| crystal | case | theory | remark | result |
|---|---|---|---|---|
| amorphous In-Ga oxide (In:Ga = 1:5) | Ga atom (neighbours O at 1.84, 1.88 and 1.88 Å; nearest metal Ga at 2.80 Å; 1.82 Å from the defect) with the most spin in its sphere at an O vacancy (charge +1; the missing O was bonded to 1 In and 2 Ga; nearest metals Ga at 1.8 Å, Ga at 2.0 Å, In at 2.1 Å, Ga at 3.6 Å and Ga at 3.6 Å) | HSE06 on r2SCAN geometries | a learned potential made the glass; this form is never the stable one in HSE06 | l = 0 component of the spin population in the atom's PAW augmentation sphere 0.096 electrons; p-orbital spin population in the atom's PAW sphere 0.100 electrons; atomic d spin population ρ_d within the PAW radius 0.008 electrons |
| a-Ga-Zn-O (cation ratio Ga:Zn = 1:5) | Ga atom (neighbours O at 1.86, 1.86 and 1.87 Å; nearest metal Zn at 2.96 Å; 1.63 Å from the defect) with the most spin in its sphere at an O vacancy (charge +1; the missing O was bonded to 2 Ga and 1 Zn; nearest metals Ga at 1.6 Å, Zn at 2.0 Å, Ga at 2.9 Å, Zn at 3.0 Å and Ga at 3.4 Å) | LAK on r2SCAN geometries | a learned potential made the glass; this form is never the stable one in HSE06 | l = 0 component of the spin population in the atom's PAW augmentation sphere 0.102 electrons; p-orbital spin population in the atom's PAW sphere 0.103 electrons; atomic d spin population ρ_d within the PAW radius 0.006 electrons |
| a-Ga-Zn-O (cation ratio Ga:Zn = 5:1) | Zn atom (neighbours O at 1.96, 1.96, 2.02 and 2.11 Å; nearest metal Ga at 2.88 Å; 4.61 Å from the defect) at an O vacancy (charge +1; the missing O was bonded to 2 Ga and 1 Zn; nearest metals Ga at 1.5 Å, Zn at 2.3 Å, Ga at 2.4 Å, Ga at 3.0 Å and Zn at 3.5 Å) | DFT-r2SCAN | a learned potential made the glass; this form is never the stable one in HSE06 | l = 0 component of the spin population in the atom's PAW augmentation sphere 0.002 electrons; p-orbital spin population in the atom's PAW sphere 0.001 electrons; atomic d spin population ρ_d within the PAW radius 0.003 electrons |
| amorphous In-Ga-Zn-O (In:Ga:Zn = 1:2:1) | In atom (neighbours O at 2.12, 2.13 and 2.14 Å; nearest metal In at 3.14 Å; 1.74 Å from the defect) with the most spin in its sphere at an O vacancy (charge +1; the missing O was bonded to 1 In and 2 Ga; nearest metals In at 1.7 Å, Ga at 2.0 Å, Ga at 2.0 Å, Ga at 3.6 Å and Ga at 3.8 Å) | DFT-r2SCAN | a learned potential made the glass; this form is never the stable one in HSE06 | l = 0 component of the spin population in the atom's PAW augmentation sphere 0.185 electrons; p-orbital spin population in the atom's PAW sphere 0.098 electrons; atomic d spin population ρ_d within the PAW radius -0.003 electrons |
| a-In-Ga-O (cation ratio In:Ga = 3:1) | O atom (neighbours Ga at 2.02 Å (which has 4 O), In at 2.16 Å (5 O), In at 2.22 Å (5 O), In at 2.26 Å (5 O); 2.65 Å from the defect) at an O vacancy (charge +1; the missing O was bonded to 4 In; nearest metals In at 2.2 Å, In at 2.3 Å, In at 2.3 Å, In at 2.4 Å and In at 3.6 Å) | HSE06 on r2SCAN geometries | a learned potential made the glass; it may ionize in a larger cell; this form is never the stable one in HSE06 | l = 0 component of the spin population in the atom's PAW augmentation sphere 0.008 electrons; p-orbital spin population in the atom's PAW sphere 0.032 electrons |
| amorphous In-Ga-Zn oxide (In:Ga:Zn = 1:1:2) | Zn atom (neighbours O at 1.89, 1.92 and 1.97 Å; nearest metal Zn at 2.69 Å; 2.05 Å from the defect) at an O vacancy holding one H (charge 0; as H on metal; the missing O was bonded to 2 In and 2 Zn; nearest metals In at 1.9 Å, Zn at 2.0 Å, Zn at 2.2 Å, In at 2.7 Å and Zn at 3.5 Å) | LAK on r2SCAN geometries | a learned potential made the glass; this form is never the stable one in HSE06 | l = 0 component of the spin population in the atom's PAW augmentation sphere -0.004 electrons; p-orbital spin population in the atom's PAW sphere 0.006 electrons; atomic d spin population ρ_d within the PAW radius 0.016 electrons |
| amorphous Ga2O3 (a-Ga2O3) | Ga atom (neighbours O at 1.88, 1.89, 1.94, 1.95 and 1.99 Å; nearest metal Ga at 2.90 Å; 2.34 Å from the defect) at interstitial H (charge 0; as H on metal; nearest metals Ga at 1.8 Å, Ga at 2.3 Å, Ga at 2.7 Å, Ga at 3.0 Å and Ga at 3.0 Å) | HSE06 on r2SCAN geometries | a learned potential made the glass; this form is never the stable one in HSE06 | l = 0 component of the spin population in the atom's PAW augmentation sphere -0.002 electrons; p-orbital spin population in the atom's PAW sphere 0.000 electrons; atomic d spin population ρ_d within the PAW radius 0.004 electrons |
| a-InGaZnO4 at a low density of 5.53 g/cm³ | In atom (neighbours O at 2.06, 2.06, 2.09, 2.18 and 2.23 Å; nearest metal Zn at 2.89 Å; 3.54 Å from the defect) at an O vacancy holding one H (charge 0; as H on metal; the missing O was bonded to 1 In and 2 Ga; nearest metals Ga at 1.6 Å, In at 2.1 Å, Ga at 2.4 Å, In at 3.5 Å and Zn at 3.5 Å) | HSE06 on r2SCAN geometries | a learned potential made the glass; this form is never the stable one in HSE06 | l = 0 component of the spin population in the atom's PAW augmentation sphere 0.001 electrons; p-orbital spin population in the atom's PAW sphere 0.003 electrons; atomic d spin population ρ_d within the PAW radius 0.003 electrons |
| amorphous In-Ga-Zn oxide (In:Ga:Zn = 1:1:4) | Zn atom (neighbours O at 1.94, 1.96, 1.96 and 2.03 Å; nearest metal Zn at 2.64 Å; 3.41 Å from the defect) at an O vacancy (charge +1; the missing O was bonded to 1 Ga and 2 Zn; nearest metals Ga at 1.7 Å, Zn at 1.9 Å, Zn at 2.8 Å, Ga at 3.3 Å and Zn at 3.4 Å) | LAK on r2SCAN geometries | a learned potential made the glass; this form is never the stable one in HSE06 | l = 0 component of the spin population in the atom's PAW augmentation sphere -0.002 electrons; p-orbital spin population in the atom's PAW sphere -0.002 electrons; atomic d spin population ρ_d within the PAW radius 0.000 electrons |
| amorphous In-Ga-Zn-O (In:Ga:Zn = 4:1:1) | O atom (neighbours Zn at 1.94 Å (which has 4 O), In at 2.11 Å (5 O), In at 2.17 Å (6 O), In at 2.17 Å (6 O); 2.59 Å from the defect) at interstitial H (charge 0; as H on metal; nearest metals Zn at 1.7 Å, In at 2.7 Å, In at 2.7 Å, In at 2.8 Å and In at 3.0 Å) | LAK on r2SCAN geometries | a learned potential made the glass; this form is never the stable one in HSE06 | l = 0 component of the spin population in the atom's PAW augmentation sphere 0.003 electrons; p-orbital spin population in the atom's PAW sphere 0.051 electrons |
| amorphous In-Ga-Zn-O (In:Ga:Zn = 1:3:2) | O atom (neighbours Ga at 1.89 Å (which has 4 O), Ga at 1.94 Å (4 O), In at 2.18 Å (5 O), Zn at 2.28 Å (4 O); 2.11 Å from the defect) at an O vacancy (charge +1; the missing O was bonded to 1 In, 1 Ga and 1 Zn; nearest metals Zn at 1.7 Å, Ga at 1.9 Å, In at 2.6 Å, Ga at 3.0 Å and Ga at 3.0 Å) | LAK on r2SCAN geometries | a learned potential made the glass; this form is never the stable one in HSE06 | l = 0 component of the spin population in the atom's PAW augmentation sphere 0.008 electrons; p-orbital spin population in the atom's PAW sphere 0.043 electrons |
| amorphous In-Ga-Zn oxide (In:Ga:Zn = 3:1:2) | Ga atom (neighbours O at 1.83, 1.85 and 1.86 Å; nearest metal Ga at 3.10 Å; 1.73 Å from the defect) with the most spin in its sphere at an O vacancy (charge +1; the missing O was bonded to 2 In and 1 Ga; nearest metals Ga at 1.7 Å, In at 2.1 Å, In at 2.4 Å, Ga at 3.4 Å and Zn at 3.5 Å) | HSE06 on r2SCAN geometries | a learned potential made the glass; this form is never the stable one in HSE06 | l = 0 component of the spin population in the atom's PAW augmentation sphere 0.091 electrons; p-orbital spin population in the atom's PAW sphere 0.095 electrons; atomic d spin population ρ_d within the PAW radius 0.008 electrons |
| amorphous In-Ga-Zn-O (In:Ga:Zn = 2:1:3) | O atom (neighbours Ga at 1.83 Å (which has 3 O), Zn at 2.00 Å (5 O), Ga at 2.10 Å (5 O), Zn at 2.15 Å (5 O); 3.43 Å from the defect) at an O vacancy (charge +1; the missing O was bonded to 1 In, 1 Ga and 1 Zn; nearest metals Ga at 2.0 Å, Zn at 2.2 Å, In at 2.3 Å, In at 2.9 Å and Zn at 3.2 Å) | LAK on r2SCAN geometries | a learned potential made the glass; this form is never the stable one in HSE06 | l = 0 component of the spin population in the atom's PAW augmentation sphere 0.002 electrons; p-orbital spin population in the atom's PAW sphere 0.052 electrons |
| amorphous In-Ga-Zn-O (In:Ga:Zn = 1:3:6) | Zn atom (neighbours O at 1.91, 1.94 and 2.08 Å; nearest metal Zn at 3.00 Å; 1.86 Å from the defect) at an O vacancy (charge +1; the missing O was bonded to 1 In, 1 Ga and 2 Zn; nearest metals Zn at 1.8 Å, Zn at 1.9 Å, Ga at 2.3 Å, In at 2.5 Å and Zn at 2.8 Å) | HSE06 on r2SCAN geometries | a learned potential made the glass; this form is never the stable one in HSE06 | l = 0 component of the spin population in the atom's PAW augmentation sphere 0.056 electrons; p-orbital spin population in the atom's PAW sphere 0.050 electrons; atomic d spin population ρ_d within the PAW radius 0.004 electrons |
| amorphous Ga-Zn oxide (Ga:Zn = 1:1) | Ga atom (neighbours O at 1.83, 1.83, 1.86 and 1.87 Å; nearest metal Zn at 3.12 Å; 4.72 Å from the defect) at an O vacancy (charge +1; the missing O was bonded to 2 Ga and 2 Zn; nearest metals Ga at 1.9 Å, Zn at 1.9 Å, Zn at 2.5 Å, Zn at 3.0 Å and Ga at 3.1 Å) | LAK on r2SCAN geometries | a learned potential made the glass; this form is never the stable one in HSE06 | l = 0 component of the spin population in the atom's PAW augmentation sphere 0.007 electrons; p-orbital spin population in the atom's PAW sphere 0.006 electrons; atomic d spin population ρ_d within the PAW radius 0.001 electrons |
| amorphous In-Ga-Zn-O (In:Ga:Zn = 5:1:6) | O atom (neighbours Zn at 1.93 Å (which has 4 O), Zn at 1.94 Å (4 O), In at 2.17 Å (5 O), In at 2.44 Å (6 O); 2.37 Å from the defect) at interstitial H (charge 0; as H on metal; nearest metals Zn at 1.8 Å, Zn at 1.8 Å, In at 2.1 Å, Zn at 2.9 Å and In at 3.5 Å) | LAK on r2SCAN geometries | a learned potential made the glass; the structure isn't a minimum in HSE06; this form is never the stable one in HSE06 | l = 0 component of the spin population in the atom's PAW augmentation sphere 0.004 electrons; p-orbital spin population in the atom's PAW sphere 0.128 electrons |
| a-In-Zn-O (cation ratio In:Zn = 1:2) | In atom (neighbours O at 2.10, 2.16, 2.19, 2.20 and 2.23 Å; nearest metal Zn at 2.95 Å; 2.63 Å from the defect) at an O vacancy holding one H (charge 0; as H on metal; the missing O was bonded to 1 In and 3 Zn; nearest metals In at 1.9 Å, Zn at 1.9 Å, In at 2.4 Å, In at 2.6 Å and Zn at 3.2 Å) | HSE06 on r2SCAN geometries | a learned potential made the glass; it may ionize in a larger cell; this form is never the stable one in HSE06 | l = 0 component of the spin population in the atom's PAW augmentation sphere 0.002 electrons; p-orbital spin population in the atom's PAW sphere 0.001 electrons; atomic d spin population ρ_d within the PAW radius 0.001 electrons |
| amorphous In-Ga-Zn-O (In:Ga:Zn = 2:1:1) | In atom (neighbours O at 2.07, 2.09, 2.19, 2.27 and 2.32 Å; nearest metal Ga at 2.97 Å; 2.39 Å from the defect) at an O vacancy holding one H (charge 0; as H on metal; the missing O was bonded to 3 In and 1 Zn; nearest metals In at 1.8 Å, Zn at 2.1 Å, In at 2.2 Å, In at 2.4 Å and Ga at 3.3 Å) | LAK on r2SCAN geometries | a learned potential made the glass; it may ionize in a larger cell; this form is never the stable one in HSE06 | l = 0 component of the spin population in the atom's PAW augmentation sphere 0.065 electrons; p-orbital spin population in the atom's PAW sphere 0.052 electrons; atomic d spin population ρ_d within the PAW radius 0.010 electrons |
| amorphous In-Ga oxide (In:Ga = 2:1) | In atom (neighbours O at 2.00, 2.07, 2.12, 2.15, 2.34 and 2.45 Å; nearest metal In at 2.96 Å; 5.21 Å from the defect) at an O vacancy (charge +1; the missing O was bonded to 2 In and 1 Ga; nearest metals Ga at 1.8 Å, In at 2.2 Å, In at 2.6 Å, In at 3.2 Å and In at 3.4 Å) | LAK on r2SCAN geometries | a learned potential made the glass; it may ionize in a larger cell; this form is never the stable one in HSE06 | l = 0 component of the spin population in the atom's PAW augmentation sphere 0.003 electrons; p-orbital spin population in the atom's PAW sphere 0.002 electrons; atomic d spin population ρ_d within the PAW radius 0.001 electrons |
| a-In-Ga-O (cation ratio In:Ga = 1:1) | H atom (neighbours In at 2.44 Å (which has 5 O); nearest O at 2.69 and 2.73 Å; H at 0.760 Å) at an O vacancy holding two H (charge +1; as H2; the missing O was bonded to 1 In and 2 Ga; nearest metals Ga at 1.8 Å, In at 2.1 Å, Ga at 3.0 Å, Ga at 3.0 Å and Ga at 3.2 Å) | LAK on r2SCAN geometries | a learned potential made the glass; it may ionize in a larger cell; this form is never the stable one in HSE06 | l = 0 component of the spin population in the atom's PAW augmentation sphere -0.002 electrons |
| amorphous In-Ga-Zn-O (In:Ga:Zn = 1:4:1) | Ga atom (neighbours O at 1.86, 1.86, 1.86 and 2.02 Å; nearest metal Zn at 2.75 Å; 1.96 Å from the defect) at an O vacancy (charge +1; the missing O was bonded to 3 Ga and 1 Zn; nearest metals Ga at 1.7 Å, Ga at 2.0 Å, Ga at 2.4 Å, Zn at 2.6 Å and Ga at 3.6 Å) | DFT-r2SCAN | a learned potential made the glass; this form is never the stable one in HSE06 | l = 0 component of the spin population in the atom's PAW augmentation sphere 0.016 electrons; p-orbital spin population in the atom's PAW sphere 0.024 electrons; atomic d spin population ρ_d within the PAW radius 0.011 electrons |
| amorphous In-Ga-Zn-O (In:Ga:Zn = 3:2:1) | In atom (neighbours O at 2.05, 2.07, 2.23 and 2.52 Å; nearest metal Ga at 2.96 Å; 2.4 Å from the defect) with the most spin in its sphere at an O vacancy holding one H (charge 0; as H on metal; the missing O was bonded to 2 In, 1 Ga and 1 Zn; nearest metals Ga at 1.9 Å, In at 2.4 Å, Zn at 2.5 Å, In at 2.6 Å and In at 3.6 Å) | HSE06 on r2SCAN geometries | a learned potential made the glass; it may ionize in a larger cell; this form is never the stable one in HSE06 | l = 0 component of the spin population in the atom's PAW augmentation sphere 0.188 electrons; p-orbital spin population in the atom's PAW sphere 0.100 electrons; atomic d spin population ρ_d within the PAW radius 0.004 electrons |
| amorphous In-Ga-Zn-O (In:Ga:Zn = 2:3:1) | Ga atom (neighbours O at 1.82, 1.84, 1.88 and 1.88 Å; nearest metal Zn at 3.01 Å; 2.92 Å from the defect) at interstitial H (charge 0; as H on metal; nearest metals Zn at 1.8 Å, Ga at 2.6 Å, Ga at 2.7 Å, Ga at 2.9 Å and Zn at 3.1 Å) | LAK on r2SCAN geometries | a learned potential made the glass; this form is never the stable one in HSE06 | l = 0 component of the spin population in the atom's PAW augmentation sphere -0.002 electrons; p-orbital spin population in the atom's PAW sphere -0.003 electrons; atomic d spin population ρ_d within the PAW radius 0.000 electrons |